Computed values

1. AgGa(SeO4)2 (C2/m), holes: r²SCAN + SOC (remark: The holes are so heavy that they may hop rather than move in bands, which the calculation assumes) Seebeck coefficient at 300 K and a carrier concentration of 1e+18 cm⁻³ 771 uV/K, Seebeck coefficient at 300 K and a carrier concentration of 1e+19 cm⁻³ 572 uV/K, Seebeck coefficient at 300 K and a carrier concentration of 1e+20 cm⁻³ 374 uV/K, Seebeck coefficient at 300 K and a carrier concentration of 1e+21 cm⁻³ 172 uV/K
2. Na2B12H12 (sodium dodecahydro-closo-dodecaborate) (P2_1/c), mobile electrons: r²SCAN + SOC Seebeck coefficient at 300 K and a carrier concentration of 1e+18 cm⁻³ -416 uV/K, Seebeck coefficient at 300 K and a carrier concentration of 1e+19 cm⁻³ -225 uV/K, Seebeck coefficient at 300 K and a carrier concentration of 1e+20 cm⁻³ -75 uV/K
3. CaAg2F8 (I422), holes: HSE06 + SOC Seebeck coefficient at 300 K and a carrier concentration of 1e+18 cm⁻³ 659 uV/K, Seebeck coefficient at 300 K and a carrier concentration of 1e+19 cm⁻³ 461 uV/K, Seebeck coefficient at 300 K and a carrier concentration of 1e+20 cm⁻³ 269 uV/K, Seebeck coefficient at 300 K and a carrier concentration of 1e+21 cm⁻³ 120 uV/K
4. BaGe2Ru2 (Fddd), hole-type charge carriers: HSE06 + SOC Seebeck coefficient at 300 K and a carrier concentration of 1e+18 cm⁻³ 44 uV/K, Seebeck coefficient at 300 K and a carrier concentration of 1e+19 cm⁻³ 45 uV/K, Seebeck coefficient at 300 K and a carrier concentration of 1e+20 cm⁻³ 51 uV/K, Seebeck coefficient at 300 K and a carrier concentration of 1e+21 cm⁻³ 43 uV/K
5. CdMg5O6 (C2/m), mobile electrons: HSE06 + SOC Seebeck coefficient at 300 K and a carrier concentration of 1e+18 cm⁻³ -353 uV/K, Seebeck coefficient at 300 K and a carrier concentration of 1e+19 cm⁻³ -168 uV/K, Seebeck coefficient at 300 K and a carrier concentration of 1e+20 cm⁻³ -47 uV/K
6. MgGaAlTe4 (I-4), electrons: HSE06 + SOC Seebeck coefficient at 300 K and a carrier concentration of 1e+18 cm⁻³ -361 uV/K, Seebeck coefficient at 300 K and a carrier concentration of 1e+19 cm⁻³ -176 uV/K, Seebeck coefficient at 300 K and a carrier concentration of 1e+20 cm⁻³ -54 uV/K
7. NaP2S6Sb (P2_1), hole-type charge carriers: r²SCAN + SOC Seebeck coefficient at 300 K and a carrier concentration of 1e+18 cm⁻³ 596 uV/K, Seebeck coefficient at 300 K and a carrier concentration of 1e+19 cm⁻³ 399 uV/K, Seebeck coefficient at 300 K and a carrier concentration of 1e+20 cm⁻³ 209 uV/K, Seebeck coefficient at 300 K and a carrier concentration of 1e+21 cm⁻³ 73 uV/K
8. Ca(BF4)2 (calcium tetrafluoroborate) (C2/m), hole-type charge carriers: HSE06 + SOC (remark: The holes are so heavy that they may hop rather than move in bands, which the calculation assumes) Seebeck coefficient at 300 K and a carrier concentration of 1e+18 cm⁻³ 817 uV/K, Seebeck coefficient at 300 K and a carrier concentration of 1e+19 cm⁻³ 619 uV/K, Seebeck coefficient at 300 K and a carrier concentration of 1e+20 cm⁻³ 421 uV/K, Seebeck coefficient at 300 K and a carrier concentration of 1e+21 cm⁻³ 225 uV/K
9. Br2NbS2 (P-1), mobile electrons: HSE06 + SOC Seebeck coefficient at 300 K and a carrier concentration of 1e+18 cm⁻³ -608 uV/K, Seebeck coefficient at 300 K and a carrier concentration of 1e+19 cm⁻³ -410 uV/K, Seebeck coefficient at 300 K and a carrier concentration of 1e+20 cm⁻³ -213 uV/K, Seebeck coefficient at 300 K and a carrier concentration of 1e+21 cm⁻³ -51 uV/K
10. CsI (cesium iodide) (Fm-3m), hole-type charge carriers: r²SCAN + SOC Seebeck coefficient at 300 K and a carrier concentration of 1e+18 cm⁻³ 682 uV/K, Seebeck coefficient at 300 K and a carrier concentration of 1e+19 cm⁻³ 484 uV/K, Seebeck coefficient at 300 K and a carrier concentration of 1e+20 cm⁻³ 292 uV/K, Seebeck coefficient at 300 K and a carrier concentration of 1e+21 cm⁻³ 132 uV/K
11. ScSiTe3 (P-31m), hole-type charge carriers: HSE06 + SOC Seebeck coefficient at 300 K and a carrier concentration of 1e+18 cm⁻³ 420 uV/K, Seebeck coefficient at 300 K and a carrier concentration of 1e+19 cm⁻³ 235 uV/K, Seebeck coefficient at 300 K and a carrier concentration of 1e+20 cm⁻³ 105 uV/K, Seebeck coefficient at 300 K and a carrier concentration of 1e+21 cm⁻³ 26 uV/K
12. KAlP4O12 (C2/m), holes: HSE06 + SOC (remark: The holes are so heavy that they may hop rather than move in bands, which the calculation assumes) Seebeck coefficient at 300 K and a carrier concentration of 1e+18 cm⁻³ 693 uV/K, Seebeck coefficient at 300 K and a carrier concentration of 1e+19 cm⁻³ 494 uV/K, Seebeck coefficient at 300 K and a carrier concentration of 1e+20 cm⁻³ 296 uV/K, Seebeck coefficient at 300 K and a carrier concentration of 1e+21 cm⁻³ 100 uV/K
13. Ga2O5Ti (P2_1), hole-type charge carriers: r²SCAN + SOC Seebeck coefficient at 300 K and a carrier concentration of 1e+18 cm⁻³ 597 uV/K, Seebeck coefficient at 300 K and a carrier concentration of 1e+19 cm⁻³ 399 uV/K, Seebeck coefficient at 300 K and a carrier concentration of 1e+20 cm⁻³ 211 uV/K, Seebeck coefficient at 300 K and a carrier concentration of 1e+21 cm⁻³ 84 uV/K
14. AlNOZn (Pca2_1), mobile electrons: r²SCAN + SOC Seebeck coefficient at 300 K and a carrier concentration of 1e+18 cm⁻³ -332 uV/K, Seebeck coefficient at 300 K and a carrier concentration of 1e+19 cm⁻³ -151 uV/K, Seebeck coefficient at 300 K and a carrier concentration of 1e+20 cm⁻³ -42 uV/K
15. hexagonal dysprosium trihydride, mobile electrons: r²SCAN + SOC (remark: The undoped crystal's own electrons and holes change the coefficient by 10 μV/K or more up to 10¹⁹ per cm³ at 300 K, up to 10²⁰ at 600 K and up to 10²⁰ at 900 K, and the second set's often at heavier doping and lower temperature too. Those values, of which some even have their sign reversed, hang on the gap, and on giving electrons and holes the same relaxation time. r2SCAN can close a real gap. In the DFT code and without spin-orbit coupling, HSE06 gives these bands a gap of 0.22 eV) Seebeck coefficient at 300 K and a carrier concentration of 1e+18 cm⁻³ 4 uV/K, Seebeck coefficient at 300 K and a carrier concentration of 1e+19 cm⁻³ -51 uV/K, Seebeck coefficient at 300 K and a carrier concentration of 1e+20 cm⁻³ -60 uV/K
16. stillwellite-type AsBBaO5, mobile electrons: HSE06 + SOC Seebeck coefficient at 300 K and a carrier concentration of 1e+18 cm⁻³ -408 uV/K, Seebeck coefficient at 300 K and a carrier concentration of 1e+19 cm⁻³ -217 uV/K, Seebeck coefficient at 300 K and a carrier concentration of 1e+20 cm⁻³ -71 uV/K